Simulation summary

Formula	Case	Functional	Remark	out-of-plane polar cation–anion displacement in cation layer 7 [Å]	out-of-plane polar cation–anion displacement in cation layer 8 [Å]
a shorted capacitor of wurtzite Ga0.67Sc0.33N (0001) between Ta(110) electrodes	8 cation planes thick, ordered alloy with zigzag chains of the rarer cation, bcc Ta strained to fit the film, single domain, planes counted from the interface that the polarization points away from	r2SCAN+rVV10	not checked against measurements; the electrode is strained by up to 6.4%; an interface reacted	0.61	-0.79